[PBEsol] Ca2AlTaO6 [Fm-3m, cubic]: bulk modulus K = 188 GPa
[PBEsol] V6N [P-31m, trigonal]: volume = 12.1 A^3/atom
[PBEsol] TiNi2 [Cmcm, orthorhombic]: calculated band gap = 0.00 eV
[PET-OMat-S (machine-learned potential)] MgHfIr2 [Immm]: volume = 16.3 A^3/atom
[r²SCAN+D4] CsSr2O6I [R-3]: effective mass of electrons = 0.56 m_0
[BEEF-vdW] Nb4GaSi [I422, tetragonal]: volume = 16.8 A^3/atom
[LDA (VWN)] Pb4CdS3Se2 [I4mm] (remark: doubtful: the gap is so narrow that the bands may be crossed or inverted): calculated minimum direct band gap = 0.524 eV
[r²SCAN+rVV10] WHfS3Se [P3m1] (remark: without LO-TO splitting): highest-frequency Γ mode without LO–TO splitting = 354 cm^-1
[GAM] Sc2In2YN5 [C2/m] (remark: doubtful: it includes the strain energy of another functional's geometry): heat of formation = -0.42 eV atom⁻¹
[optPBE-vdW] KCdSbCl6 [P312], -1% biaxial strain in the (0001) plane: softest optical mode frequency at q = 0 (negative if unstable) = 25.22 cm^-1
[LDA] zincblende magnesium telluride, -2% biaxial strain in the (111) plane: strain energy per atom = 5.522 meV per atom, mean in-plane stress (negative in compression) = -1.366 GPa
[HSE03] MgNiCuSn [F-43m, cubic]: calculated band gap = 0.00 eV
[r²SCAN+SOC] NaGaIn2F6 [R-3m, rhombohedral]: hole eff. mass (directional harmonic avg.) = 1.875 m_0
[HSE06+D3] SrO4Br2 [Ccce, orthorhombic], on the lattice of SrO4Cl2: softest optical mode frequency at q = 0 (negative if unstable) = 74.94 cm^-1
[HSE06] Mo2AlC [R-3m, rhombohedral]: volume = 13.1 A^3/atom
[LDA] BaSrTa2O6 [P4/mmm, tetragonal], +3.6% shear strain between [001] and [110]: density of electronic states g(E) within roughly 0.2 eV on either side of the Fermi level = 0.230 states/eV per atom, strain energy per atom = 3.072 meV per atom, τ_shear = 2.169 GPa
[r²SCAN+rVV10] BaSr2Tl3S3Cl3 [Cm, monoclinic]: calculated band gap = 3.04 eV
[PBEsol] NaScSe2 [I-42d]: theoretical density = 3.265 g/cc, mean nearest-neighbour distance = 2.636 Å, cell length a = 6.866 Å, Sc-site bond length averaged over the 4 nearest neighbours = 2.547 Å
[evGW@r²SCAN] MgCd2ZnSe4 [Pm], at 0.5 GPa: calculated band gap = 2.58 eV
[HSE06+D3] ordered GaTe0.5Se0.5 [P-6m2, hexagonal] (remark: without LO-TO splitting): highest-frequency Γ mode without LO–TO splitting = 300 cm^-1
[PBEsol+SOC] Ni5Ag [P4/mmm, tetragonal], on the lattice of Ni5Cu: net magnetic moment μ = 0.44 Bohr magnetons per atom
[HISS+SOC] La6LuScO2 [Fm-3m, cubic], +0.5% biaxial strain in the (001) plane: volume = 27.9 A^3/atom
[PBEsol] Cd3SnSe4 [I-42m, tetragonal], +2% uniaxial strain along [100]: softest optical mode frequency at q = 0 (negative if unstable) = 32.64 cm^-1
[PBEsol] Y4HfZrN6 [C2/m, monoclinic]: density of electronic states g(E) within roughly 0.4 eV on either side of the Fermi level = 0.187 states/eV per atom, G_VRH = 149.9 GPa, VRH Young's modulus = 361.1 GPa, highest zone-center phonon frequency of the computed cell = 568.8 cm^-1, formation energy referenced to the Immm phases of Y2HfN3 and Y2ZrN3 = -0.526 meV per atom, Poisson's ratio (Hill) = 0.205
[MACE-MPA-0 (machine-learned potential)] Ag2ZnGeTe4 [I-4, tetragonal], +3.6% shear strain between [100] and [001]: softest optical mode frequency at q = 0 (negative if unstable) = 30.61 cm^-1
[HSE06] Au3TaSe4 [P-43m]: calculated minimum direct band gap = 1.889 eV, hole eff. mass (directional harmonic avg.) = 0.439 m_0, G_VRH = 16.80 GPa, VRH Young's modulus = 42.72 GPa, C11 = 61.55 GPa, C12 = 15.95 GPa
[WC] LaCo3Cu2 [P6/mmm, hexagonal]: net magnetic moment μ = 0.63 Bohr magnetons per atom
[PBEsol] ScAgZnSn [Pmmm, orthorhombic]: softest optical mode frequency at q = 0 (negative if unstable) = 79.20 cm^-1
[rev-vdW-DF2] ordered PbS0.25Se0.75 [R-3m, rhombohedral] (remark: doubtful: it includes the strain energy of another functional's geometry): heat of formation = -0.60 eV atom⁻¹
[optB86b-vdW] VCrNi10 [C2/m, monoclinic] (remark: doubtful: it includes the strain energy of another functional's geometry): formation energy referenced to the Cmmm phases of CrNi5 and VNi5 = -0.680 meV per atom
[r2SCAN] CsKZnSiTe4 [I222, orthorhombic]: volume = 35.1 A^3/atom
[r²SCAN+D3(BJ)] CsTiO6I [P312, trigonal] (remark: without LO-TO splitting): highest-frequency Γ mode without LO–TO splitting = 696 cm^-1